When Rb3Cd2Cl4F3 [Imm2] is calculated with r2SCAN+rVV10, the mean Bader charge (Rb) is 0.87 e, the mean Bader charge (Cd) is 1.37 e, the mean Bader charge (Cl) is -0.74 e and the mean Bader charge (F) is -0.80 e.

We ran r2SCAN meta-GGA on CaLa2Cu2O7 [I4/mmm] and found that its energy above hull is 70 meV/atom, its cohesive energy is 5.49 eV/atom and its density is 6.30 g/cm³.

When La₃O₂N [Fddd, orthorhombic] is calculated with r2SCAN meta-GGA, the wavelength (dip in reflectance) is 470 nm and the reflectance (dip in reflectance) is 2 %.

We ran r2SCAN meta-GGA on chalcopyrite GaAgS₂ and found that its field gradient Vzz (Ag) is 5.40 ×10²¹ V/m², its field gradient's asymmetry (Ag) is 0.00, its field gradient Vzz (Ga) is -0.128 ×10²¹ V/m², its field gradient's asymmetry (Ga) is 0.01, its quadrupole coupling size (Ga) is 0.528 MHz and its highest NQR line (Ga) is 0.264 MHz.

When Ti4PdPt [P4/mmm] is calculated with r2SCAN meta-GGA, the states at the Fermi level per eV per atom of its element (Ti 3d) is 0.54, the states at the Fermi level per eV per atom of its element (Pd 4d) is 0.20 and the states at the Fermi level per eV per atom of its element (Pt 5d) is 0.23.

When UTlRbCl₆ [P3̄1c, trigonal] is calculated with r2SCAN+U shifted to the HSE06 gap, the refractive index at 589 nm (across c) is 1.71 and the refractive index at 589 nm (along c) is 1.67.

When In5Se5Br [Pmn21] is calculated with r2SCAN + spin-orbit coupling, the valence spin splitting is 56 meV and the conduction spin splitting is 23 meV.

When Al₂CuV [P4/mmm, tetragonal] is calculated with r2SCAN meta-GGA, the volume is 13.6 Å³/atom.